First-principles data

Formula; Space group; Functional; Result
Li2MgCdCl6; R3; r2SCAN meta-GGA; "minimum Li–Cl interatomic distance 2.49 Å; minimum Mg–Cl interatomic distance 2.49 Å; minimum Cd–Cl interatomic distance 2.59 Å"
BaCaIn2Cl6; R3; r2SCAN+rVV10; "minimum Ca–Cl interatomic distance 2.72 Å; minimum In–Cl interatomic distance 2.95 Å; minimum Ba–Cl interatomic distance 3.01 Å"
Ca4Tl3Sn; P4/mmm; r2SCAN meta-GGA; "minimum Ca–Sn interatomic distance 3.32 Å; minimum Ca–Tl interatomic distance 3.33 Å"
Ba2AuGa7; P-4m2; r2SCAN meta-GGA; "minimum Au–Ga interatomic distance 2.66 Å; smallest gallium–gallium separation d_min 2.66 Å; minimum Ba–Ga interatomic distance 3.47 Å"
CoRuO4; Pnc2; r2SCAN+U; "minimum Ru–O interatomic distance 1.88 Å; minimum Co–O interatomic distance 1.97 Å"
Ca3Mg2Zn7; R-3m; r2SCAN meta-GGA; "smallest zinc–zinc separation d_min 2.68 Å; minimum Mg–Zn interatomic distance 2.77 Å; minimum Ca–Zn interatomic distance 3.14 Å; minimum Ca–Mg interatomic distance 3.22 Å"
Ag5CuF6; P-1; r2SCAN meta-GGA; "minimum Cu–F interatomic distance 1.91 Å; minimum Ag–F interatomic distance 2.30 Å"
KBaAsS3; P21/c; r2SCAN+rVV10; "minimum As–S interatomic distance 2.24 Å; minimum Ba–S interatomic distance 3.14 Å; minimum K–S interatomic distance 3.16 Å"
WCoRu2; P4/mmm; r2SCAN meta-GGA; "minimum Co–Ru interatomic distance 2.65 Å; minimum W–Ru interatomic distance 2.65 Å"
FeCm2SbO7; Imma; r2SCAN+U; "minimum Sb–O interatomic distance 1.98 Å; minimum Fe–O interatomic distance 2.03 Å; nearest-neighbour distance d(Cm–O) 2.24 Å"
ZrPt2Al4; Pnma; r2SCAN meta-GGA; "minimum Pt–Al interatomic distance 2.49 Å; minimum Zr–Al interatomic distance 2.90 Å"
Li8NpTe6; R-3; r2SCAN+rVV10; "minimum Li–Te interatomic distance 2.75 Å; minimum Np–Te interatomic distance 3.06 Å"
Ca2TiWO6; P-1; r2SCAN+U; "minimum Ti–O interatomic distance 1.95 Å; minimum W–O interatomic distance 2.00 Å; minimum Ca–O interatomic distance 2.34 Å"
Rb2CuBr4; P4/mmm; r2SCAN+rVV10; "minimum Cu–Br interatomic distance 2.43 Å; minimum Rb–Br interatomic distance 3.48 Å"
Sr3AsCl3; Pm-3m; r2SCAN+rVV10; "minimum Sr–As interatomic distance 3.03 Å; minimum Sr–Cl interatomic distance 3.03 Å"
LiTi2Br8; C2/m; r2SCAN+U+rVV10; "minimum Ti–Br interatomic distance 2.34 Å; minimum Li–Br interatomic distance 2.71 Å"